Ga2SiSe (space group I-42d), applied [100]–[001] shear of +1.5% | HSE06 hybrid DFT (remark: doubtful: two programs disagree under PBEsol) | d_min(Ga–first shell): 2.381 Å
ordered In0.75Ga0.25Te0.25S0.75 (space group Pm) | r2SCAN meta-GGA | d_min(Ga–first shell): 2.327 Å | longest Ga bond length in the first coordination shell: 2.702 Å
GaSF (space group P3m1), at 2 GPa | HSE06+D3 (remark: doubtful: two programs disagree under rVV10) | d_min(Ga–first shell): 1.760 Å | longest Ga bond length in the first coordination shell: 1.760 Å
AuCu2GaS4 (space group I-42m) | r2SCAN meta-GGA (remark: doubtful: two programs disagree under PBEsol) | d_min(Ga–first shell): 2.286 Å | longest Ga bond length in the first coordination shell: 2.286 Å
In5AlGa2PAs7 (space group Pm) | HSE06 hybrid DFT | d_min(Ga–first shell): 2.438 Å | longest Ga bond length in the first coordination shell: 2.516 Å